* isolated Y atom on substrate-free 1T-TiS2 single layer with a cross-layer S vacancy pair on nearest-neighbour top and bottom sites: r²SCAN+rVV10 (remark: not checked against measurements; the empty opening is metastable; assumes that the spin changes freely) out-of-plane migration barrier through the layer from the landing site 1.00 eV, energy barrier for passing through the monolayer from its lowest-energy site 1.04 eV
* single V atom on freestanding pristine monolayer PtS2 in the 1T phase: HSE06+rVV10 on r²SCAN+rVV10 geometries (remark: not checked against measurements) out-of-plane migration barrier through the layer from the landing site 2.13 eV
* one Li atom on free-standing monolayer h-BN with a divacancy: RPBE on r²SCAN+rVV10 geometries (remark: not checked against measurements; leaving the opening costs more) out-of-plane migration barrier through the layer from the landing site 0.53 eV
* one sodium atom on free-standing monolayer 1H-WSe2 with a vacancy of one tungsten and all its six selenium neighbours: HSE06+rVV10 on r²SCAN+rVV10 geometries (remark: not checked against measurements; the empty opening is metastable; leaving the opening costs more) out-of-plane migration barrier through the layer from the landing site 0.21 eV
* one Cr atom on free-standing graphene with a divacancy whose 4 rim atoms are alternately substituted by N and O: r²SCAN+rVV10 (remark: not checked against measurements; the atom falls into the opening, which then holds it; leaving the opening costs more) out-of-plane migration barrier through the layer from the landing site 0.00 eV
* one Pt atom on free-standing nanoporous graphene with a H-terminated one-ring pore (6 C atoms removed, 6 rim atoms each bonded to one H): RPBE on r²SCAN+rVV10 geometries (remark: not checked against measurements) out-of-plane migration barrier through the layer from the landing site 1.13 eV
* Pd adatom on freestanding O-doped divacancy graphene with 4 O atoms substituted at the vacancy edge: r²SCAN+rVV10 (remark: not checked against measurements) out-of-plane migration barrier through the layer from the landing site 2.26 eV
* single W atom on unsupported pristine monolayer hexagonal BN at 4% equibiaxial tensile strain: r²SCAN+rVV10 (remark: not checked against measurements; assumes that the spin changes freely) out-of-plane migration barrier through the layer from the landing site 3.20 eV
* single Au atom on freestanding 1H-MoS2 monolayer with two adjacent S vacancies in the top S layer: r²SCAN+rVV10 (remark: not checked against measurements) ΔE‡ for downward passage through the sheet, relative to the landing site on the upper face 5.07 eV, activation energy for passing through the sheet from below, starting from the landing site 2.95 eV
* Re single atom on pristine InSe monolayer, free-standing: HSE06+rVV10 on r²SCAN+rVV10 geometries (remark: not checked against measurements; may not be converged; a trap on the path costs more to leave) out-of-plane migration barrier through the layer from the landing site 0.13 eV
* one In atom on a free-standing h-BN sheet, one layer thick, with a 21.8° grain boundary built from 5-7 dislocation cores with N-N bonds: rev-vdW-DF2 on r²SCAN+rVV10 geometries (remark: not checked against measurements; from below, a trap on the path costs more to leave) ΔE‡ for downward passage through the sheet, relative to the landing site on the upper face 4.42 eV, activation energy for passing through the sheet from below, starting from the landing site 4.22 eV
* single Hf atom on S-deficient freestanding monolayer 1T-HfS2, one S atom removed from the top surface: rev-vdW-DF2 on r²SCAN+rVV10 geometries (remark: not checked against measurements) ΔE‡ for downward passage through the sheet, relative to the landing site on the upper face 2.13 eV, activation energy for passing through the sheet from below, starting from the landing site 2.40 eV
* one Na atom on free-standing monolayer InSe with one Se vacancy in the upper face: rev-vdW-DF2 on r²SCAN+rVV10 geometries (remark: not checked against measurements) ΔE‡ for downward passage through the sheet, relative to the landing site on the upper face 1.92 eV, activation energy for passing through the sheet from below, starting from the landing site 2.21 eV
* 1H-MoSe2 monolayer, free-standing, with one top-side Se point vacancy and one Au atom: RPBE on r²SCAN+rVV10 geometries (remark: not checked against measurements) ΔE‡ for downward passage through the sheet, relative to the landing site on the upper face 5.01 eV, activation energy for passing through the sheet from below, starting from the landing site 3.30 eV
* single K atom on free-standing graphene with a one-ring six-atom hole: r²SCAN+rVV10 (remark: not checked against measurements; leaving the opening costs more) out-of-plane migration barrier through the layer from the landing site 0.09 eV
* isolated Co atom on substrate-free 1T-SnS2 single layer with a cross-layer S vacancy pair on nearest-neighbour top and bottom sites: rev-vdW-DF2 on r²SCAN+rVV10 geometries (remark: not checked against measurements) out-of-plane migration barrier through the layer from the landing site 1.79 eV